crystal	symmetry	case	functional	remark	result
borazine adsorbed on hydroxylated α-Al2O3(0001), with 15.3 bridging OH per nm²	-	molecular adsorption, coverage 0.73 nm⁻²	ωB97M-V//r²SCAN+rVV10	not checked against measurements	Ead (negative values indicate attraction to the surface) -0.56 eV
Cu	Fm-3m, no. 225	Ru solute atom at the (111) surface, hcp-site adsorption of Ru on the 12.4 Å wide terraces of unreconstructed (557), A steps ({100} microfacets), 1 adatom per 7.6 Å of step	PBEsol	not checked against measurements; on a coarse k-mesh	energy above the most favorable adatom position on the terrace 0.04 eV
gas-phase reaction e + ScBr → Sc⁺ + Br + 2e	-	-	B2GP-PLYP-D3(BJ)//ωB97X-D3(BJ)	not checked against measurements; includes a large, rough spin-orbit shift; a ground state's spin is unsure	thermodynamic threshold (T = 0 K) 10.28 eV
LuRu2Si2	I4/mmm, no. 139	relaxed using the r2SCAN functional	LAK	-	Sharvin conductance per unit area through the (001) plane 0.669 ×10¹⁵ S/m²; Sharvin conductance per unit area through the (100) plane 0.544 ×10¹⁵ S/m²; Sharvin conductance per unit area through the (110) plane 0.509 ×10¹⁵ S/m²; Sharvin conductance per unit area through the (101) plane 0.570 ×10¹⁵ S/m²; Sharvin conductance per unit area through the (111) plane 0.514 ×10¹⁵ S/m²